Simulation summary

VReS4 (vanadium rhenium sulfide), nanosheet, in-plane strain: -2%, biaxial; BLYP (remark: doubtful); hole mass (harmonic mean over directions) 1.596 m_e
monoclinic Sc4Se3Te3 in P2/m; rev-vdW-DF2; hole mass (harmonic mean over directions) 0.290 m_e
cubic K2SnCl6 (potassium tin chloride) in Fm-3m, +1.2% uniaxial strain parallel to [110]; PW91 (remark: doubtful); hole mass (harmonic mean over directions) 1.623 m_e
trigonal Hf3S4Se2 in P-3m1; r2SCAN; hole mass (harmonic mean over directions) 0.349 m_e